## CoNiO2 (R-3m)
HSE06 results
calculated E_g: 3.65 eV